First-principles data

When a surface O atom (bonded to H and Si, and to B of the adsorbate; donating an H bond to O; 0.1 Å below the adsorbate-free surface's top heavy atom) beside intact adsorbed BF3 on Si(100)-(2×1), with one OH and one H on each dimer, and every OH on the same side of the row (coverage 0.85 per nm²) is calculated with r2SCAN+rVV10, the internuclear distance of the oxygen-hydrogen bond is 0.98 Å, the internuclear distance of the oxygen-silicon bond is 1.75 Å, the distance from surface O to the bonded B atom of the adsorbate is 1.60 Å and the r(H···O) as hydrogen-bond donor is 2.09 Å.
When the Cu vacancy on Al/Cu-terminated C2/m CuAl(20-1) (top atoms shifted to the lowest form found in the cut's own cell, cell with β = 125°) is calculated with RPBE (remark: the same calculation in r2SCAN missed its lab check on pure metals' adatoms; a lower path may exist; this form of the face wouldn't be stable in equilibrium), the migration energy barrier transverse to [0$\bar{1}$0] is 1.25 eV.
We ran ωB97M-V//ωB97X-D3(BJ) on the gas-phase dissociative ionization e⁻ + WF3Cl → WF2Cl + F⁺ + 2 e⁻ (remark: not checked against measurements; a ground state's spin is unsure) and found that its thermodynamic energy threshold E$_{thr}$ at 0 K is 22.61 eV.
We ran r2SCAN-D4//ωB97X-D3(BJ) on the removal of one chlorine atom from an isolated InCl$_{3}$(OH$_{2}$) molecule to leave InCl$_{2}$(OH$_{2}$) (remark: not checked against measurements) and found that its bond dissociation energy (BDE) at 0 K is 3.77 eV.
When (100)-(2×1) Si$_{0.5}$Ge$_{0.5}$ with a single H on each dimer atom, after trading 3.3 H per nm² for I (surface unit cell of 1.23 nm²) is calculated with r2SCAN+rVV10 (remark: one random arrangement of the alloy; this method missed its lab check on level shifts), the vacuum level shift relative to the unmodified surface, referenced to the electrostatic potential deep in the slab is 0.80 eV.
We ran transition-state theory on optB88-vdW//r2SCAN+rVV10 on the reaction C2H5O* + H2O → EtOH + OH* at a full inhibitor layer of ethanol (bound by EtOH → C2H5O* + ½ H2; 6.7 per nm²) on bare TiN(100) (1.78 nm² cell, gas at 10 Pa) (remark: r2SCAN+rVV10 missed its lab check on layers' densities and losses; the reference surface relaxed to a lower form) and found that its lg(r$_{net}$ / s⁻¹) per site, competing pathways excluded, T = 150 °C is -0.9, its lg(r$_{net}$ / s⁻¹) per site, competing pathways excluded, T = 250 °C is 0.4, its lg(r$_{net}$ / s⁻¹) per site, competing pathways excluded, T = 350 °C is 1.2 and its lg(r$_{net}$ / s⁻¹) per site, competing pathways excluded, T = 450 °C is 1.8.
When interstitial hydrogen near the interface between amorphous Al$_{2}$O$_{3}$ and the underlying amorphous InGa$_{3}$Zn$_{2}$O$_{8}$ (distance to interface 1 = 0.6 Å, in a-InGa$_{3}$Zn$_{2}$O$_{8}$, CN(O) = 1 at q = +1, CN(Zn) = 1 at q = -1) is calculated with TASK (remark: one site in one model; shallow levels aren't counted; its depth differs with its charge), the Fermi-level-independent charge state in the band gap of amorphous InGa$_{3}$Zn$_{2}$O$_{8}$ is 1 e.
We ran ωB97M-V//ωB97X-D3(BJ) on the gas-phase dissociation Ru(CO)4(thf)⁻ (in loosely held pieces) → Ru(CO)3(thf)⁻ + CO (thf: tetrahydrofuran) (remark: not checked against measurements) and found that its energy change on dissociation at 0 K is 1.75 eV.
When dissociative electron attachment to gas-phase Zn(SiCl$_{3}$)Cl yielding Zn(SiCl$_{3}$)⁻ + Cl is calculated with PBE0-D3(BJ)//ωB97X-D3(BJ) (remark: not checked against measurements), the thermodynamic energy threshold E$_{thr}$ at 0 K is 2.07 eV.
We ran ωB97X-D3(BJ) on gaseous Ru(allyl)2(cod)⁻ (doublet, rearranged, anion of: bis(allyl)(1,5-cyclooctadiene)ruthenium) (remark: the ion is at best metastable) and found that its ZPVE is 8.825 eV.
We ran DFT (r2SCAN) on antipolar orthorhombic (Pbca) HfO2 with Zr on 25% of the cation sites (stress-free, one quasi-random Hf24Zr8O64 cell) and found that its shortest lattice parameter of the pseudocubic cell is 5.016 Å, its length of the middle pseudocubic axis is 5.071 Å and its length of the longest pseudocubic cell edge is 5.239 Å.
When a Ta atom (in C10H28N5Ta; bonded to 5 N, and to O of the surface) of reacted Ta(NMe2)5 (split into C10H28N5Ta (on Ir and O) and 2 × H (on Ir)) on O-covered Ir(111) (0.25 ML, fcc sites, 2×2) (areal coverage of 0.98 per square nanometer) is calculated with PBEsol ΔSCF on r2SCAN+rVV10 geometries (remark: its lab check passed, but had no case like this; its calibration, in a metal, may not carry over; other products may be lower; less sure for a transition metal in a compound), the Ta 4f7/2 core-level binding energy (CLBE, Fermi-level reference, aligned to one measured peak) is 23.90 eV.
When a freestanding 0.61-nm-thick (110)-oriented thin film of NiAl (nickel monoaluminide) (space group Pm$\bar{3}$m) (3 ML, T = 300 K, I ∥ [1$\bar{1}$0]) is calculated with RPBE on rescaled r2SCAN geometries (remark: not checked against measurements), the width-normalized ballistic conductance at ΔE$_{F}$ = -0.2 eV is 7.08 G₀/nm, the width-normalized ballistic conductance at ΔE$_{F}$ = -0.1 eV is 6.90 G₀/nm, the width-normalized ballistic conductance at ΔE$_{F}$ = +0.1 eV is 7.71 G₀/nm and the width-normalized ballistic conductance at ΔE$_{F}$ = +0.2 eV is 8.41 G₀/nm.
We ran HISS on an O vacancy with added 2 H near the interface of nitrided SiO2 on the polar faces of 4H-SiC (0.9 Å into the amorphous SiO2 from interface 1, the Si face, (0001), of 4H-SiC against nitrided SiO2) (remark: one site in one model; one charge is only metastable; the passivant doesn't stay bonded at the defect; the same calculation in HSE06 missed its lab check) and found that its (+4/+2) charge transition level above the VBM of 4H-SiC is -1.25 eV and its (+3/+2) charge transition level above the VBM of 4H-SiC is -2.59 eV.
We ran PBE0-D3(BJ)//ωB97X-D3(BJ) on the gas-phase dissociation Ru(acac)2(CO)2 → Ru(acac)(CO)2 + acac (acac: acetylacetonato) (remark: not checked against measurements) and found that its bond dissociation energy (BDE) at 0 K is 3.05 eV.
We ran PBE0-D3(BJ)/SMD//B3LYP-D4 on the aqueous cleavage of the P-O bond of PO(OH)2-OPO(OH)2 (a cluster model of phosphosilicate glass) by water (helped by H3PO4) (with 3 extra water molecules treated explicitly, 1 mol L⁻¹ etchant, direct pathway involving no adduct) (remark: this method missed its lab check) and found that its ΔG(separated reactants → reactant complex) at 25 °C is -55.5 kJ mol⁻¹, its Gibbs free energy of the transition state (P–O formation, P–O cleavage and 2 H transfers) relative to the separated reactants at 25 °C is 69.0 kJ mol⁻¹ and its Gibbs free energy of the product complex relative to the separated reactants at 25 °C is -78.1 kJ mol⁻¹.